DFT results

- a-InGaO (In:Ga = 2:1), In atom (with a share of the trapped electrons; neighbours O at 2.14, 2.19, 2.30, 2.31 and 2.33 Å; nearest metal Ga at 2.73 Å; 1.95 Å from the defect) at an O vacancy holding one H (charge -1; as H on metal; the missing O was bonded to 2 In and 1 Ga; nearest metals Ga at 1.6 Å, In at 1.9 Å, In at 2.4 Å, In at 3.1 Å and Ga at 3.1 Å): LAK on r²SCAN geometries (remark: such values missed their lab check, which had only other elements; a learned potential made the glass; metals trap two of the electrons, and in HSE06 such forms are almost never as stable as charge +1) ¹¹⁵In quadrupole coupling C_Q (eQV_zz/h) 258 MHz, quadrupole asymmetry parameter η 0.35
- amorphous indium gallium zinc oxide with an atomic ratio of In:Ga:Zn = 2:3:1, In atom (bonded to 5 O; to 6 O without the defect; 3.16 Å from the defect) at interstitial H (charge -1; as a hydroxyl; nearest metals In at 2.6 Å, In at 2.7 Å, In at 2.7 Å, In at 2.8 Å and In at 2.9 Å): LAK on r²SCAN geometries (remark: such values missed their lab check, which had only other elements; a learned potential made the glass; it may ionize in a larger cell; metals trap two of the electrons, and in HSE06 such forms are almost never as stable as charge +1; includes a lasting rearrangement of the glass; the sign means little, as η is near 1) ¹¹⁵In quadrupole coupling C_Q (eQV_zz/h) 175 MHz
- amorphous indium gallium zinc oxide with an atomic ratio of In:Ga:Zn = 3:2:1, In atom (bonded to 5 O; 3.59 Å from the defect) at an O vacancy (charge 0; the missing O was bonded to 1 In and 2 Ga; nearest metals Ga at 1.5 Å, Ga at 1.7 Å, In at 2.7 Å, Ga at 3.3 Å and Zn at 3.6 Å): HSE06 on r²SCAN geometries (remark: such values missed their lab check, which had only other elements; a learned potential made the glass) ¹¹⁵In quadrupole coupling C_Q (eQV_zz/h) -221 MHz
- amorphous In-Ga-Zn oxide (In:Ga:Zn = 10:1:1), In atom (bonded to 5 O at 2.02 to 2.17 Å), defect-free, quenched sample 5: HSE06 on r²SCAN geometries (remark: such values missed their lab check, which had only other elements; a learned potential made the glass) ¹¹⁵In quadrupole coupling C_Q (eQV_zz/h) -265 MHz
- a-InZnO (In:Zn = 1:2), In atom (bonded to 6 O at 2.10 to 2.31 Å), sample 5, generated by quenching, no defect introduced: r²SCAN (remark: such values missed their lab check, which had only other elements; a learned potential made the glass) ¹¹⁵In quadrupole coupling C_Q (eQV_zz/h) -171 MHz, quadrupole asymmetry parameter η 0.37
- a-InGaO (In:Ga = 1:2), In atom (bonded to 5 O and 1 H; to 6 O without the defect; 1.97 Å from the defect) at interstitial H (charge -1; as H on metal; nearest metals In at 1.9 Å, In at 2.0 Å, Ga at 3.2 Å, Ga at 3.2 Å and In at 3.5 Å): HSE06 on r²SCAN geometries (remark: such values missed their lab check, which had only other elements; a learned potential made the glass; usually not the lowest form at this charge; includes a lasting rearrangement of the glass) ¹¹⁵In quadrupole coupling C_Q (eQV_zz/h) -140 MHz
- a-InZnO (In:Zn = 2:1), In atom (bonded to 6 O at 2.14 to 2.40 Å), sample 7, generated by quenching, no defect introduced: HSE06 on r²SCAN geometries (remark: such values missed their lab check, which had only other elements; a learned potential made the glass) ¹¹⁵In quadrupole coupling C_Q (eQV_zz/h) 181 MHz
- amorphous indium gallium zinc oxide with an atomic ratio of In:Ga:Zn = 4:1:1, In atom (bonded to 6 O at 2.06 to 2.24 Å), sample 6, generated by quenching, no defect introduced: r²SCAN (remark: such values missed their lab check, which had only other elements; a learned potential made the glass) ¹¹⁵In quadrupole coupling C_Q (eQV_zz/h) -185 MHz, quadrupole asymmetry parameter η 0.33
- a-InGaO (In:Ga = 3:1), In atom (bonded to 6 O; 2.61 Å from the defect) at interstitial H (charge -1; as a hydroxyl; nearest metals In at 2.6 Å, In at 2.6 Å, In at 2.9 Å, In at 3.2 Å and In at 3.5 Å): HSE06 on r²SCAN geometries (remark: such values missed their lab check, which had only other elements; a learned potential made the glass; metals trap two of the electrons, and in HSE06 such forms are almost never as stable as charge +1) ¹¹⁵In quadrupole coupling C_Q (eQV_zz/h) 269 MHz
- amorphous In-Ga-Zn oxide (In:Ga:Zn = 5:1:6), In atom (bonded to 4 O and 1 H; to 5 O without the defect; 2.02 Å from the defect) at interstitial H (charge -1; as H on metal; nearest metals Zn at 1.6 Å, In at 2.0 Å, In at 3.3 Å, In at 3.3 Å and Zn at 3.4 Å): r²SCAN (remark: such values missed their lab check, which had only other elements; a learned potential made the glass; usually not the lowest form at this charge) ¹¹⁵In quadrupole coupling C_Q (eQV_zz/h) 279 MHz, quadrupole asymmetry parameter η 0.21
- a-In₂O₃, In atom (neighbours O at 2.14, 2.20, 2.20, 2.34 and 2.41 Å; H at 1.79 Å; nearest metal In at 3.18 Å; 1.79 Å from the defect) at an O vacancy holding two H (charge 0; as two H on metals; the missing O was bonded to 3 In; nearest metals In at 2.2 Å, In at 2.3 Å, In at 2.4 Å, In at 3.2 Å and In at 3.2 Å): HSE06 on r²SCAN geometries (remark: such values missed their lab check, which had only other elements; a learned potential made the glass) ¹¹⁵In quadrupole coupling C_Q (eQV_zz/h) -376 MHz, quadrupole asymmetry parameter η 0.85
- a-InZnO (In:Zn = 1:3), In atom (bonded to 5 O; 3.65 Å from the defect) at an O vacancy (charge +2; the missing O was bonded to 1 In and 4 Zn; nearest metals Zn at 2.0 Å, Zn at 2.1 Å, Zn at 2.3 Å, In at 2.4 Å and Zn at 3.0 Å): r²SCAN (remark: such values missed their lab check, which had only other elements; a learned potential made the glass; includes a lasting rearrangement of the glass; the sign means little, as η is near 1) ¹¹⁵In quadrupole coupling C_Q (eQV_zz/h) 127 MHz, quadrupole asymmetry parameter η 0.93
- a-InZnO (In:Zn = 5:1), In atom (bonded to 6 O at 2.04 to 2.47 Å), sample 6, generated by quenching, no defect introduced: r²SCAN (remark: such values missed their lab check, which had only other elements; a learned potential made the glass) ¹¹⁵In quadrupole coupling C_Q (eQV_zz/h) -222 MHz, quadrupole asymmetry parameter η 0.41
- a-InGaO (In:Ga = 1:1), In atom (bonded to 5 O; 3.63 Å from the defect) at interstitial H (charge +1; as a hydroxyl; nearest metals Ga at 2.4 Å, In at 2.6 Å, In at 2.6 Å, In at 2.7 Å and In at 2.9 Å): LAK on r²SCAN geometries (remark: such values missed their lab check, which had only other elements; a learned potential made the glass) ¹¹⁵In quadrupole coupling C_Q (eQV_zz/h) -166 MHz
- a-InGaO (In:Ga = 1:5), In atom (bonded to 5 O; 3.66 Å from the defect) at an O vacancy (charge +2; the missing O was bonded to 1 In and 2 Ga; nearest metals Ga at 1.9 Å, In at 2.2 Å, Ga at 2.3 Å, Ga at 3.2 Å and Ga at 3.3 Å): HSE06 on r²SCAN geometries (remark: such values missed their lab check, which had only other elements; a learned potential made the glass) ¹¹⁵In quadrupole coupling C_Q (eQV_zz/h) 222 MHz
- amorphous indium gallium zinc oxide with an atomic ratio of In:Ga:Zn = 2:1:2, In atom (bonded to 5 O; to 6 O without the defect; 2.17 Å from the defect) at an O vacancy (charge +2; the missing O was bonded to 2 In and 1 Zn; nearest metals In at 2.2 Å, In at 2.3 Å, Zn at 2.5 Å, Zn at 2.9 Å and Ga at 3.5 Å): LAK on r²SCAN geometries (remark: such values missed their lab check, which had only other elements; a learned potential made the glass) ¹¹⁵In quadrupole coupling C_Q (eQV_zz/h) 220 MHz
- amorphous indium gallium zinc oxide with an atomic ratio of In:Ga:Zn = 3:1:1, In atom (neighbours O at 2.05, 2.09, 2.15 and 2.18 Å; H at 1.81 Å; nearest metal Zn at 3.08 Å; 1.81 Å from the defect) at interstitial H (charge -1; as H on metal; nearest metals In at 1.8 Å, In at 1.9 Å, In at 3.1 Å, In at 3.3 Å and Ga at 3.4 Å): LAK on r²SCAN geometries (remark: such values missed their lab check, which had only other elements; a learned potential made the glass; usually not the lowest form at this charge; the sign means little, as η is near 1) ¹¹⁵In quadrupole coupling C_Q (eQV_zz/h) 148 MHz, quadrupole asymmetry parameter η 1